First-principles data

formula  space group  case  method  remark  result
ordered GeS0.5Se0.5  -  two-dimensional (2D) nanosheet, +2% in-plane uniaxial strain perpendicular to the shortest lattice vector  CHGNet 0.3.0 (machine-learned potential)  doubtful: it relaxed to a cell whose proportions differ from the given one's by over 8%  energy relative to the unstrained cell 0.388 meV/atom; uniaxial stress, positive in tension 0.119 N/m
CaPbTi2O6  P4mm  -1.2% uniaxial strain along [110]  LDA  -  energy relative to the unstrained cell 1.317 meV/atom; uniaxial stress, positive in tension -2.924 GPa
ordered BiSbS1.5Te1.5  Cm, monoclinic  (010) plane strained biaxially by -1%  MACE-MPA-0+D3(BJ) (machine-learned potential)  -  energy relative to the unstrained cell 1.058 meV/atom; mean in-plane stress, positive in tension -0.606 GPa
Cu4O3  I41/amd, tetragonal  +3.6% biaxial strain parallel to (001), zero out-of-plane strain  LDA  doubtful  energy relative to the unstrained cell 20.77 meV/atom
TlBiS2  R-3m  -3.6% uniaxial strain along [11-20]  PET-OMat-S (machine-learned potential)  -  energy relative to the unstrained cell 5.740 meV/atom; uniaxial stress, positive in tension -1.839 GPa
CsTlF3  Fm-3m  -0.8% biaxial strain in the (110) plane  GGA-PBE  -  energy relative to the unstrained cell 0.310 meV/atom; mean in-plane stress, positive in tension -0.340 GPa
ordered CdSe0.5Te0.5  R-3m, rhombohedral  +1.2% [0001] uniaxial strain  PET-OMAD-S (machine-learned potential)  -  energy relative to the unstrained cell 0.602 meV/atom; uniaxial stress, positive in tension 0.665 GPa
Bi2SSeTe  R3m, rhombohedral  +1% biaxial strain parallel to (0001), zero out-of-plane strain  SevenNet-l3i5+D3(BJ) (machine-learned potential)  -  energy relative to the unstrained cell 1.786 meV/atom; mean in-plane stress, positive in tension 0.965 GPa
NbWSe4  C2/m, monoclinic  +2% biaxial strain parallel to (100), zero out-of-plane strain  PBE+D3(BJ)  -  energy relative to the unstrained cell 10.07 meV/atom; mean in-plane stress, positive in tension 3.898 GPa
MoCoSi  Amm2  +1.5% uniaxial strain along [001], other dimensions held  PET-OMAD-S (machine-learned potential)  -  energy relative to the unstrained cell 3.563 meV/atom; uniaxial stress, positive in tension 6.177 GPa
MoS2  -  sheet, +1% biaxial strain in its plane  MACE-MPA-0 (machine-learned potential)  -  energy relative to the unstrained cell 3.548 meV/atom; mean in-plane stress, positive in tension 1.860 N/m
ordered W0.5Mo0.5Ge0.5Si1.5  P4mm, tetragonal  (001) plane strained biaxially by +1%  MACE-MPA-0 (machine-learned potential)  -  energy relative to the unstrained cell 4.724 meV/atom; mean in-plane stress, positive in tension 5.312 GPa